DFT results

gaseous W(NtBu)2Cl2 was studied in PBE0-D3(BJ), where its permanent electric dipole moment equals 3.60 D, its HOMO energy, E_HOMO equals -7.13 eV, its computed HOMO-LUMO energy gap equals 5.20 eV, its ZPVE equals 673.1 kJ mol⁻¹, its S⦵(298 K) equals 569 J/(mol K) and its harmonic wavenumber of the strongest infrared band equals 1303 cm⁻¹.
the reaction CpH* → (Cp)* + H* on Si-terminated tetragonal MoSi2(112) was studied in harmonic transition-state theory on RPBE//rev-vdW-DF2 (remark: the surface itself rearranges), where its 300 °C reverse rate constant per site at unit coverages, log10(k/s⁻¹) equals 6.7.
Within scalar-relativistic CCSD(T), the Sn–Xe pair (neutral atoms, isolated) (collision: head-on, energy: CM frame, electronic state: lowest found) (remark: not checked against measurements) is found to have an apsis of the collision at 1 eV of 2.575 Å, an apsis of the collision at 3 eV of 2.295 Å, an apsis of the collision at 10 eV of 1.957 Å, an apsis of the collision at 30 eV of 1.636 Å, an apsis of the collision at 100 eV of 1.290 Å and an apsis of the collision at 300 eV of 1.015 Å.
Within r2SCAN, an In atom (bonded to 5 O; 2.72 Å from the defect) at interstitial H (charge -1; as a hydroxyl; nearest metals Ga at 2.5 Å, Ga at 2.6 Å, Zn at 2.6 Å, In at 2.7 Å and Ga at 2.8 Å) in amorphous InGaZnO4 (cooled at 270 K/ps) (remark: not checked against measurements; a learned potential made the glass; it may ionize in a larger cell; metals trap two of the electrons, and in HSE06 such forms are almost never as stable as charge +1; includes a lasting rearrangement of the glass; without the cell's charged background, about 0.2 eV higher per unit of positive charge; with the core hole its sign may differ) is found to have an In 1s binding energy shift without final-state effects, relative to the In average in the defect-free film of 0.17 eV and an In 1s binding energy shift in the initial-state approximation, relative to the same atom without the defect of 0.13 eV.
Within r2SCAN+rVV10, the reaction Hf(NMe2)4 → C8H23HfN4* + H* (by C-H scission; Hf(NMe2)4 = tetrakis(dimethylamido)hafnium) at a full inhibitor layer of ethanethiol (bound by EtSH → C2H5S* + ½ H2; 6.1 per nm²) on bare W(110) slab (surface cell area 1.48 nm²) (remark: not checked against measurements; other bonds change too; the inhibitors move aside, over an unknown barrier) is found to have a final-state energy with products adsorbed, relative to reactants at infinite separation of 1.34 eV.
Within r2SCAN+rVV10, Si2Cl6 over Ir(111) partly covered by a (2×2) O adlayer of one-quarter monolayer in fcc threefold hollows (adsorbed as the whole molecule, 0.98 per square nanometre) (remark: not checked against measurements; at best metastable, as a reacted form is lower in r2SCAN+rVV10) is found to have an adsorption energy, negative when adsorption is favourable of -0.99 eV.
A nearest-neighbor Ge_{Si}–O_{N} pair in beta-silicon nitride (defect charge 0, S = 1/2, N position (3 × Si, d_avg = 1.73 Å), ~Cs point symmetry) was studied in PBEsol on HSE06 geometries (remark: this charge is never the stable one), where its total germanium spin population equals 0.48 electrons, its total nitrogen spin population equals 0.47 electrons, its total oxygen spin population equals 0.00 electrons and its total silicon spin population equals 0.04 electrons.
Within ωB97M-V//r2SCAN+rVV10, the reaction MoO2Cl2 → MoO2Cl* + Cl* at a full inhibitor layer of butylphosphonic acid (bound by BuPO3H2 + OH* → PC4H10O3* + H2O; 3.3 per nm²) on amorphous HfO2 film surface with an areal OH density of 6.7/nm² (surface cell area 1.19 nm²) (remark: not checked against measurements; an unconfirmed saddle; one patch of a glass that a learned potential made) is found to have an ETS − E(separated reactants) of -0.19 eV, a ΔE‡ (from the adsorbed state) of 0.65 eV and an inhibitor-induced shift in transition-state energy (inhibited minus uninhibited surface, each at its best site) of 1.42 eV.
Cleavage along the (10-11) plane of silicon dioxide [P3_121, #152] (alpha-quartz phase, O termination on both faces, corrugated cut with an interlock depth of 0.76 Å) was studied in r2SCAN (remark: the indices depend on the axes' setting, which may be turned 180° about c from the usual one), where its longitudinal modulus along the plane normal equals 88 GPa.
P_{i} in copper [Fm-3m, #225] (most stable configuration, P chemical potential from PH3 (reactant) and H2 (product)) was studied in RPBE on rescaled r2SCAN geometries (remark: not checked against measurements), where its solution energy E_sol excluding zero-point energy equals 2.27 eV and its E_sol incl. r2SCAN ZPE equals 2.10 eV.
D513 Cu2Al3(11-20) roughened by 0.5 monolayer of its own atoms on random lattice sites (mean of 2 realizations, slab cross-section 142 Å²) was studied in LAK + Boltzmann transport (remark: the same calculation in r2SCAN missed its lab check on pure metals; a wider cell would probably scatter more), where its diffuse scattering fraction 1 - p (0 for specular scattering) equals 0.728, its current-direction-averaged slope of film resistivity versus inverse thickness per surface, thick-film limit equals 20.72 μΩ cm nm, its (ρ_film − ρ0)·t/2 for a thick film with two identical surfaces, j ∥ [0001] equals 24.56 μΩ cm nm and its (ρ_film − ρ0)·t/2 for a thick film with two identical surfaces, j ∥ [1-100] equals 16.85 μΩ cm nm.
Within r2SCAN+rVV10, a freestanding Hf0.5Zr0.5O2 membrane with (101) faces and 5 cation layers, derived from the tetragonal P42/nmc polymorph (cations ordered in alternating Hf and Zr planes, 4 H2O added to each face of the 45 Å² surface cell, Miller indices for a 3.6 × 3.6 × 5.2 Å cell) (remark: this method missed its lab check; it may have no barrier to the lower form; only metastable) is found to have a surface energy per unit area (mean of both faces, relative to the crystal and free H2O at 0 K) of -0.3 J/m² and an integral adsorption energy per H2O, starting from the uncovered film (negative for exothermic uptake) of -1.264 eV.
Ni1 P1 Rh1 [P-62m, #189] (geometry optimized at the r²SCAN level) was studied in PBEsol, where its specific Sharvin conductance, (0001) plane equals 0.422 ×10¹⁵ S/m², its specific Sharvin conductance, (10-10) plane equals 0.424 ×10¹⁵ S/m², its specific Sharvin conductance, (11-20) plane equals 0.427 ×10¹⁵ S/m² and its specific Sharvin conductance, (10-11) plane equals 0.424 ×10¹⁵ S/m².
one Sr atom on a perfect, vacancy-free 1H-MoTe2 ML sheet (freestanding) was studied in rev-vdW-DF2 on r2SCAN+rVV10 geometries (remark: the same calculation in r2SCAN+rVV10 missed its lab check), where its binding energy at the global-minimum site with respect to the free atom, positive if bound equals 0.93 eV and its transition-state energy for penetration relative to the free atom equals 2.06 eV.
Within r2SCAN+rVV10, a Cl atom (in ClMoO2; bonded to Mo) of the adsorbed product of the step MoO2Cl2 → MoO2Cl* + Cl* on Ge(100)-p(2×2) (clean, buckled dimers) (θ = 0.78 nm⁻²) (remark: the product may have lower forms) is found to have an internuclear distance of the chlorine-molybdenum bond of 2.26 Å and a height above the topmost non-hydrogen atom of the adsorbate-free surface of 2.9 Å.
layered hexagonal (held flat) AlN with Zn on 12.5% of the cation sites and compensating vacancies on 4.17% of the N sites (stress-free, one quasi-random Al42Zn6N46 cell) was studied in PBEsol (remark: not checked against measurements), where its cell length a equals 3.326 Å and its c-axis length equals 4.175 Å.